Calculated properties

Ni₆PtFe₇ (P4/mmm, #123), Mn(Fe) (site 1 of 4), 7.14% Mn doping; GGA-PBEsol; lattice constant a 2.529 Å; lattice constant c 24.61 Å; mean distance from the doped site to its 12 nearest neighbours 2.558 Å; change in volume per atom 0.136 %
Fe₄Mn (R3̄m, #166), (0001) slab, 8.0-Å-thick slab; WC; work function 3.73 eV
Ga₈P₃As₂Sb₃ (P3m1, #156), Ge(Ga) (next to 1 P and 3 Sb), 1-in-24 replacement; SevenNet-l3i5 (machine-learned potential); substitution energy 0.60 eV
AlIrTcTa (F4̄3m, #216), (110) slab, 6.5-Å-thick slab; HSE; work function 4.66 eV
SnPb₃SSe₃ (Cm, #8), (010) slab, 8.5-Å-thick slab; GGA-PBEsol; electron affinity 3.62 eV
Mn2Au10AlIn (I4/mmm); MACE-MPA-0 (machine-learned potential); elastic Debye temperature 126.9 K
In₂Tl₃I₅ (C2/m, #12), (110) slab, 9.2-Å-thick slab; GGA-PBEsol; calculated band gap 1.91 eV
Sc5AuCu4 (P4/mmm); r²SCAN+D3(BJ); formation energy -0.40 eV per atom